{"formula": "orthorhombic SrMg2Pd", "sg": "Cmcm", "case": "r2SCAN-optimized geometry with lattice parameters a < c < b", "xc": "r2SCAN + SOC", "mean Fermi velocity [×10⁵ m/s]": 6.45}
{"formula": "dissociation of adsorbed N2H4 into adsorbed NH2NH and H on Mo(110) with 1.7 preadsorbed Cp ligands per nm²", "case": "1.75 nm² surface supercell", "xc": "rev-vdW-DF2", "remark": "this method missed its lab check on clean surfaces' barriers", "activation barrier from the adsorbed reactant [eV]": 0.46, "reverse activation barrier from the separately adsorbed products [eV]": 1.76}
{"formula": "reaction Rh(acac)(cod)* → Rh(cyclo[CH2CH2CHCHCH2CHCHCH])(acac)* + H* on Rh(111) precovered with 10.2 Si per nm²", "case": "1.57 nm² cell, acac: acetylacetonate, cod: 1,5-cyclooctadiene", "xc": "optB88-vdW//rev-vdW-DF2", "remark": "the same calculation in rev-vdW-DF2 missed its lab check on clean surfaces' barriers; the barrier may be far too high, as the path may not begin at the reactant's lowest pose; the surface itself rearranges; only an estimate, as no saddle converged", "energy of the transition state relative to the gas-phase reactant [eV]": -2.44}
{"formula": "wurtzite AlN with In on 8.33% of the cation sites and Y on 8.33% of the cation sites", "case": "stress-free, one quasi-random Al40In4Y4N48 cell, single domain", "xc": "r2SCAN+rVV10", "clamped-ion piezoelectric constant e33 [C/m²]": -0.51, "internal-strain part of the piezoelectric constant e33 [C/m²]": 2.07, "clamped-ion elastic constant C33 [GPa]": 427}
{"formula": "tetragonal P42/nmc HfO2 with Ba substituting 3.12% of the cation sites and charge-compensating vacancies on 1.56% of the O sites", "case": "film constrained in plane to the (001) net of the polar phase, biaxially strained by 0%, own lowest-energy orientation, alloy modeled by one Hf31BaO63 SQS", "xc": "DFT (LDA)", "remark": "not checked against measurements; the tetragonal cell is distorted, and is tetragonal only on average", "computed band gap (counting any defect levels) [eV]": 4.20}
{"formula": "H-covered InP(110) at a coverage of 12.2 H atoms/nm², starting from the clean surface", "case": "surface unit cell of 1.47 nm²", "xc": "r2SCAN+rVV10", "remark": "a rebuilt layer, which a real surface needn't reach", "mean Bader charge before the modification (surface P bonded to 1 H of the added atoms) [e]": -0.85, "mean Bader charge after the modification (surface P bonded to 1 H of the added atoms) [e]": -0.17, "mean length of the intact back bonds to In before the modification (surface P bonded to 1 H of the added atoms) [Å]": 2.533, "mean length of the intact back bonds to In after the modification (surface P bonded to 1 H of the added atoms) [Å]": 2.565}
{"formula": "hydrogenated amorphous SiCN with 39 atomic percent hydrogen (simulated as Si36N22C28H54)", "case": "reaction Si-H + HBr → Si-Br + H2 of one molecule with one Si-H bond, at one 1.5 Å bond picked for a low transition state, with the attacked Si bonded to 1 H, 2 N and 1 C, and the leaving H to 1 Si, with the molecule beside it, before it reacts", "xc": "r2SCAN+rVV10", "remark": "the glass is a bond-switching model", "Bader charge of the attacked Si [e]": 2.92, "Bader charge of the leaving H [e]": -0.66, "Bader charge of the molecule's Br [e]": -0.26, "Bader charge of the transferred H [e]": 0.20}
{"formula": "clean (110) surface of rutile-phase TiO2 following HF adsorption to a coverage of 0.9 molecules/nm²", "case": "reaction HF(g) → HF(surface, split or whole), surface unit cell of 1.15 nm²", "xc": "rev-vdW-DF2//r2SCAN+rVV10", "remark": "not checked against measurements; sensitive to the slab's thickness", "mean reaction energy (from zero up to this coverage) [eV]": -1.49}
{"formula": "amorphous indium gallium zinc oxide with an atomic ratio of In:Ga:Zn = 5:1:3", "case": "O atom (bonded to 3 In and 1 Zn; 2.61 Å from the defect) at an O vacancy (charge +2; the missing O was bonded to 3 In and 1 Ga; nearest metals In at 2.3 Å, In at 2.3 Å, Ga at 2.5 Å, In at 2.6 Å and In at 3.4 Å)", "xc": "LAK on r2SCAN geometries", "remark": "such values missed their lab check; a learned potential made the glass", "quadrupole coupling C_Q of ¹⁷O [MHz]": 3.25}
{"formula": "glassy InGaZnO4", "case": "O atom (neighbours Zn at 1.95 Å (which has 5 O), In at 2.10 Å (6 O), In at 2.10 Å (5 O); H at 2.25 Å; 2.25 Å from the defect) at an O vacancy holding one H (charge -1; as H on metal; the missing O was bonded to 3 In and 1 Zn; nearest metals Zn at 1.6 Å, In at 1.9 Å, In at 2.4 Å, In at 2.4 Å and Ga at 3.5 Å)", "xc": "HSE06 ΔSCF on r2SCAN geometries", "remark": "not checked against measurements; a learned potential made the glass; metals trap two of the electrons, and in HSE06 such forms are almost never as stable as charge +1; without the cell's charged background, about 0.2 eV higher per unit of positive charge", "core-level O 1s binding-energy shift (relative to its element's mean in the defect-free film) [eV]": -0.95}
{"formula": "splitting of the silicon model compound Si(SiH3)2(OH)-SiH3 at the Si-Si bond by the F⁻ anion in water", "case": "associative pathway, 3 additional explicit waters, etchant concentration 1 mol/L", "xc": "PBE0-D3(BJ)/SMD//B3LYP-D4", "remark": "this method missed its lab check", "Gibbs energy barrier at 25 °C (largest rise from the reactants or any minimum reached first) [kJ/mol]": 77.1, "log10 of the Eyring rate per bond in s⁻¹ (25 °C, 1 mol/L of etchant)": -0.7}
{"formula": "gaseous AlHMe2", "case": "name: hydridodimethylaluminium (DMAH)", "xc": "ωB97M-V//ωB97X-D3(BJ)", "vertical ionization energy [eV]": 10.07, "adiabatic ionization energy [eV]": 9.20}
{"formula": "pseudomorphic iron on palladium (110)", "xc": "r2SCAN+rVV10", "remark": "this method missed its lab check on wetting; the program warned about an electronic state; the slab's magnetism may be an artefact", "energy per atom to add monolayer 1 from the unstrained bulk metal (negative if it wets) [eV]": -0.25, "change in surface energy from the first monolayer, against the bulk metal [J/m²]": -0.38, "binding energy per atom of the first monolayer against free atoms (positive if bound) [eV]": 5.14}
{"formula": "wz-Al0.75Sc0.25N with a cation-site Y concentration of 8.33%", "case": "(0001) thin film under 0% biaxial strain, one quasirandom Al32Sc12Y4N48 supercell, monodomain state", "xc": "DFT-PBEsol", "remark": "not checked against measurements", "elastic constant C11 [GPa]": 278, "elastic constant C12 [GPa]": 146, "elastic constant C13 [GPa]": 127, "elastic constant C33 [GPa]": 201, "elastic constant C44 [GPa]": 90}
{"formula": "aqueous-phase conversion of [Cu(HSO4)(H2O)5]⁺ to [Cu(SO4)(H2O)5] with release of H⁺", "case": "ligand, in any protonation state: sulfate", "xc": "PBE0-D3(BJ)/SMD//B3LYP-D4 with no outer waters and a literature proton hydration energy", "remark": "the same calculation in ωB97M-V/SMD missed its lab check; the method's mean absolute error on like measurements is 4.1 log units", "pKa at 25 °C": -1.0}
{"formula": "gaseous GaF3(PMe3)⁺", "case": "doublet, in loosely held pieces, cation of: trifluoro(trimethylphosphine)gallium", "xc": "ωB97X-D3(BJ)", "zero-point energy [eV]": 3.273}
{"formula": "orthorhombic NbIr", "sg": "Pmma", "xc": "DFT-r2SCAN", "remark": "not checked against measurements; the lattice has imaginary phonons at 295 K in one or more functionals", "share of the projected density of states at the Fermi level (Nb s orbitals) [%]": 4, "share of the projected density of states at the Fermi level (Nb p orbitals) [%]": 2, "share of the projected density of states at the Fermi level (Nb d orbitals) [%]": 61, "share of the projected density of states at the Fermi level (Ir s orbitals) [%]": 2, "share of the projected density of states at the Fermi level (Ir p orbitals) [%]": 4, "share of the projected density of states at the Fermi level (Ir d orbitals) [%]": 27}
{"formula": "amorphous SiO2 with 4.1 OH per nm²", "case": "reaction O-H* + MoO2Br2 → O-MoOBr2(OH)*, 1.45 nm² cell", "xc": "rev-vdW-DF2//r2SCAN+rVV10", "remark": "r2SCAN+rVV10 missed its lab check on barriers; one patch of a glass that a learned potential made; the slab has a lower form", "activation barrier (from the adsorbed state) [eV]": 0.65, "transition-state energy (relative to the separated reactants) [eV]": -0.18}
{"formula": "gaseous ScCl3(C2H4)", "case": "name: trichloro(ethylene)scandium", "xc": "r2SCAN-D4//ωB97X-D3(BJ)", "remark": "not checked against measurements", "vertical ionization energy [eV]": 10.40, "adiabatic ionization energy (the cation is rearranged) [eV]": 9.98, "vertical electron affinity [eV]": 1.26, "adiabatic electron affinity [eV]": 2.06, "anion vertical detachment energy [eV]": 2.79}
{"formula": "Na2Au", "sg": "I4/mcm", "case": "r2SCAN structure", "xc": "r2SCAN + SOC + Boltzmann transport with a constant mean free path", "remark": "the same calculation in r2SCAN missed its lab check; a component's sign depends on the scattering that is assumed; so anisotropic that a polycrystal's value can lie far from the mean", "ordinary weak-field Hall coefficient at 295 K (negative if electron-like) (field along a) [×10⁻¹⁰ m³/C]": -2.07, "ordinary weak-field Hall coefficient at 295 K (negative if electron-like) (field along c) [×10⁻¹⁰ m³/C]": -0.501, "ordinary weak-field Hall coefficient at 295 K (negative if electron-like) (averaged over directions) [×10⁻¹⁰ m³/C]": -1.55}
{"formula": "the reaction CH3NCH2* → CH3NCH* + H* on Si-terminated CoSi2(111)", "xc": "RPBE//rev-vdW-DF2", "remark": "not checked against measurements", "reaction energy (each species adsorbed separately) [eV]": -0.24}
{"formula": "free pair of neutral neon and antimony atoms", "case": "lowest potential curve found, separated-atom asymptote set to zero", "xc": "scalar-relativistic r2SCAN", "remark": "not checked against measurements", "interaction energy (3 Å apart) [eV]": 0.103, "interaction energy (3.25 Å apart) [eV]": 0.039}
{"formula": "zinc-blende cadmium sulphide", "case": "C(Cd) center", "xc": "DD-RSH-CAM", "zero phonon line (hole capture at charge +1) [eV]": 1.42, "relaxation energy (hole capture at charge +1) [eV]": 0.65, "mean phonon energy (hole capture at charge +1) [meV]": 39, "classical barrier to nonradiative capture (hole capture at charge +1) [eV]": 0.23, "emission peak if radiative (hole capture at charge +1) [eV]": 0.77, "emission width at 300 K (hole capture at charge +1) [eV]": 0.47}
{"formula": "AlH2Cp adsorbed on Al-terminated θ-CuAl2(001)", "xc": "rev-vdW-DF2", "remark": "this method missed its lab check on binding energies", "harmonic free energy of adsorption at 10 Pa (200 °C) [eV]": -0.41, "harmonic free energy of adsorption at 10 Pa (300 °C) [eV]": -0.14, "harmonic free energy of adsorption at 10 Pa (400 °C) [eV]": 0.12}
{"formula": "[V(OH)2(H2O)4]+ in water", "case": "geometry: octahedral, multiplicity: 3", "xc": "B3LYP-D4/C-PCM with 12 explicit outer waters", "mean bond length from V to hydroxide [Å]": 1.897, "mean bond length from V to water [Å]": 2.126, "mean number of hydrogen bonds donated to the outer waters": 8.7, "mean number of hydrogen bonds accepted from the outer waters": 4.3}
{"formula": "cubic elemental silver (Ag)", "sg": "Fm-3m", "case": "In_Ag–Pt_Ag defect pair, separated by 5.03 Å, their lattice sites by 5.03 Å, 2 host atoms adjacent to both, 108-site supercell", "xc": "RPBE on rescaled r2SCAN geometries", "remark": "the same calculation in r2SCAN missed its lab check on indium's pairs in Cu and Ag; may not be converged with the k-mesh", "binding energy (positive if they attract) [eV]": -0.017}
{"formula": "breaking of the Ge-O bond in a cluster model of GeO2, GeCl2(OH)-OGeH3, on reaction with F⁻ in the aqueous phase", "case": "associative pathway, 3 additional explicit waters, etchant concentration 1 mol/L", "xc": "LC-ωPBE-D3(BJ)/SMD//B3LYP-D4", "remark": "this method missed its lab check", "Gibbs energy of the third intermediate relative to the separated reactants (adduct, 25 °C) [kJ/mol]": 16.3, "Gibbs energy of the fourth transition state relative to the separated reactants (Ge-O breaks, 25 °C) [kJ/mol]": 29.9, "Gibbs energy of the product complex relative to the separated reactants (25 °C) [kJ/mol]": 9.1}
{"formula": "rhombohedral LaAlO3", "sg": "R-3c", "case": "Ru on Al's site", "xc": "r2SCAN with HSE06 band edges", "remark": "not converged with the cell's size; less sure for a partly filled d or f shell; r2SCAN misplaces the host's 4f levels; the carriers may be the host's own; a charge may not be stable; the host's gap may be too narrow", "transition level above valence band (+3/+2) [eV]": 0.39, "transition level below conduction band (+3/+2) [eV]": 4.93}
{"formula": "F-atom loss on electron ionization of gaseous SeF4 (products: SeF3⁺ + F + 2 e⁻)", "xc": "CCSD(T)//ωB97X-D3(BJ)", "remark": "not checked against measurements", "thermochemical threshold energy at 0 K [eV]": 12.63}
{"formula": "substrate-free film comprising 5 (111) cation planes of the cubic ZrO2 crystal (P-43m)", "case": "4 H2O(ads) per side per cell, cell area 45 Å²", "xc": "r2SCAN+rVV10", "remark": "this method missed its lab check; the film left that phase as it relaxed, and what it became depends on the search; the bare film was held to its symmetry", "energy change from the bare film (per H2O taken up, negative if favorable) [eV]": -1.228}
{"formula": "C2H2* → CHC* + H* on the Si-terminated Mo3Si(110) surface", "xc": "optB88-vdW//rev-vdW-DF2", "remark": "the same calculation in rev-vdW-DF2 missed its lab check", "activation barrier from the adsorbed reactant [eV]": 0.86, "energy of the transition state relative to the gas-phase reactant [eV]": -1.34}
{"formula": "cubic copper (Cu)", "sg": "Fm-3m", "case": "interstitial-substitutional N-S pair (S on the Cu site), supercell, N_sites = 108", "xc": "DFT-r2SCAN", "remark": "not checked against measurements; only an order of magnitude, with no vibrational entropy", "log10 of the equilibrium pairing constant (the pairs' concentration over the product of the lone atoms', all per host atom, in dilute solution at 100 °C)": 3.3, "log10 of the equilibrium pairing constant (the pairs' concentration over the product of the lone atoms', all per host atom, in dilute solution at 400 °C)": 2.3}